First-principles data

[r2SCAN] F-43m InAs host with thallium incorporated at 1.56% of the indium lattice positions (2.8×10²⁰ cm⁻³), periodic impurity array (q = 0), undoped r2SCAN+rVV10 latt. params., w/o SOC (remark: the same calculation in HSE06 missed its lab check): calculated Eg(doped) − Eg(undoped), taken between host-like band edges = -0.026 eV